Computed values

At the r²SCAN+rVV10, from the Fermi surface level, monoclinic Li5Ir4F in P2/m, No. 10 shows a mean free-carrier plasma frequency ωpl of 3.69 eV.

According to r²SCAN+rVV10, from the Fermi surface, hexagonal LuTe in P-6m2, No. 187 has a mean free-carrier plasma frequency ωpl of 2.96 eV.

According to r²SCAN, from the Fermi surface, tetragonal K4NaBa in P4mm, No. 99 has a mean free-carrier plasma frequency ωpl of 2.64 eV.

According to r²SCAN, from the Fermi surface, tetragonal La5Rh3 in P4/ncc, No. 130 has a mean free-carrier plasma frequency ωpl of 1.73 eV.

According to r²SCAN+rVV10, from the Fermi surface, trigonal HgGa2 in P-3m1, No. 164 has a mean free-carrier plasma frequency ωpl of 9.44 eV.

According to r²SCAN, from the Fermi surface, orthorhombic PtGe2 in Pnnm, No. 58 has a mean free-carrier plasma frequency ωpl of 4.36 eV.

At the r²SCAN, from the Fermi surface level, hexagonal TiTaC2 in P63/mmc, No. 194 shows a mean free-carrier plasma frequency ωpl of 4.09 eV.

At the r²SCAN+rVV10, from the Fermi surface level, Y2PSe in P4/mmm shows a mean free-carrier plasma frequency ωpl of 5.01 eV.

At the r²SCAN+rVV10, from the Fermi surface level, tetragonal Nd10Bi5O11 in I4/m, No. 87 shows a mean free-carrier plasma frequency ωpl of 1.74 eV.

According to r²SCAN, from the Fermi surface, tetragonal Cu4Be3Zn in P4/mmm, No. 123 has a mean free-carrier plasma frequency ωpl of 8.86 eV.

According to r²SCAN, from the Fermi surface, epsilon1-Cu3Ge in Pmmn, No. 59 has a mean free-carrier plasma frequency ωpl of 7.00 eV.

According to r²SCAN+rVV10, from the Fermi surface, YRhSi2 in Cmcm has a mean free-carrier plasma frequency ωpl of 5.16 eV.